Computed values

HSE06 on r²SCAN geometries predicts that a Ga atom (neighbours O at 1.81, 1.81 and 1.86 Å; nearest metal Ga at 3.16 Å; 1.88 Å from the defect) with the most spin in its sphere at an O vacancy (charge +1; the missing O was bonded to 2 In and 1 Ga; nearest metals In at 1.7 Å, Ga at 1.9 Å, In at 2.3 Å, Ga at 3.7 Å and Ga at 3.7 Å) in amorphous InGaZnO4 (remark: a learned potential made the glass; this form is never the stable one in HSE06) has an integrated s spin density within the atom's PAW sphere of 0.044 electrons, a p-projected spin density integrated over the atomic PAW sphere of 0.067 electrons and a spin-up minus spin-down d occupation in the atom's PAW sphere of 0.014 electrons.